Simulation summary

Formula, Space group, System, Theory, Remark, ⁹¹Zr quadrupole coupling constant CQ [MHz]
ordered Hf₀.₅Zr₀.₅O₂, "Pc, no. 7", "complex formed by an Al substitutional on Zr and a F substitutional on O, polar orthorhombic phase, Hf and Zr in alternate (001) planes, charge -1, spin 1/2, on the O site with 1 Hf and 2 Zr at a mean 2.11 Å, about C1 symmetry, nucleus: Zr with 7 O at 2.06 to 2.29 Å, 3.49 Å from the atom with the most spin", DD-PBE0 on HSE06 geometries, not checked against measurements, -19.0
monoclinic ZrO₂, -, "complex formed by a Cl substitutional on O and a Hf substitutional on Zr, charge 0, spin 1/2, on the O site with 3 Zr at a mean 2.09 Å, about C1 symmetry, nucleus: Zr with 6 O at 2.10 to 2.27 Å and 1 Cl at 2.44 Å, with the most spin", r2SCAN on HSE06 geometries, not checked against measurements, -23.3